[LDA on r2SCAN+rVV10 geometries] short-circuited Pt(111)/wurtzite AlN(0001)/Pt(111) capacitor, 8 cation planes thick, fcc Pt strained to fit the film, abrupt single-domain model, with 1/3 H added for each outermost cation at its top interface, polarized toward the top interface (remark: not checked against measurements; an electrode reconstructed): out-of-plane E-field in the film (negative if depolarizing) = -0.9 MV/cm
[LDA on r2SCAN+rVV10 geometries] short-circuited Pt(111)/wurtzite Al₀.₆₇Sc₀.₃₃N(0001)/Pt(111) capacitor, 8 cation planes, ordered alloy with zigzag chains of the minority cation, fcc Pt strained to the film, abrupt single-domain model, first metal plane of the top electrode replaced by Nb, polarization pointing toward the top interface (remark: not checked against measurements; an electrode reconstructed): out-of-plane E-field in the film (negative if depolarizing) = -1.0 MV/cm